According to DFT-PBE, SnGe2Si3N8 (Pm) has a minimum first-shell coordination distance d_min of Sn of 1.977 angstrom and a first-shell Sn bond distance (max.) of 2.026 angstrom.
At the DFT-PBE level, CuSn4AuBi4 (C2) shows a minimum first-shell coordination distance d_min of Sn of 2.794 angstrom and a first-shell Sn bond distance (max.) of 3.386 angstrom.
According to DFT-PBE, ordered Ge0.5Sn0.5O2 (P2_1/c) has a minimum first-shell coordination distance d_min of Sn of 2.057 angstrom and a first-shell Sn bond distance (max.) of 2.095 angstrom.
At the DFT-PBE level, Sn3GeSi2N8 (Pm) shows a minimum first-shell coordination distance d_min of Sn of 1.988 angstrom and a first-shell Sn bond distance (max.) of 2.124 angstrom.
According to DFT-PBE, SnSi2C3 (Cm) has a minimum first-shell coordination distance d_min of Sn of 2.094 angstrom and a first-shell Sn bond distance (max.) of 2.169 angstrom.
According to PBE+D3(BJ), ordered Sn0.5Ge0.5F4 (C2/m) has a minimum first-shell coordination distance d_min of Sn of 1.893 angstrom and a first-shell Sn bond distance (max.) of 2.084 angstrom.
At the DFT-PBEsol level, monoclinic Cu6Sn5 shows a minimum first-shell coordination distance d_min of Sn of 2.623 angstrom and a first-shell Sn bond distance (max.) of 2.847 angstrom.
At the rev-vdW-DF2 level, MoSn2S6 (C2/m) shows a minimum first-shell coordination distance d_min of Sn of 2.560 angstrom and a first-shell Sn bond distance (max.) of 2.630 angstrom.
At the DFT-PBEsol level, Sn5Si6 (C2/c) shows a minimum first-shell coordination distance d_min of Sn of 2.737 angstrom and a first-shell Sn bond distance (max.) of 3.288 angstrom.
According to PBE+D3(BJ), NbSnS2Se2 (P2/m) has a minimum first-shell coordination distance d_min of Sn of 2.611 angstrom and a first-shell Sn bond distance (max.) of 2.743 angstrom.
According to DFT-PBEsol, Au3CdSn (P3m1) (+3.6% [11-20]/[0001] shear strain) (remark: doubtful) has a minimum first-shell coordination distance d_min of Sn of 2.754 angstrom and a first-shell Sn bond distance (max.) of 3.388 angstrom.
According to DFT-PBEsol, SnSi3CGe3 (Cm) has a minimum first-shell coordination distance d_min of Sn of 2.292 angstrom and a first-shell Sn bond distance (max.) of 2.292 angstrom.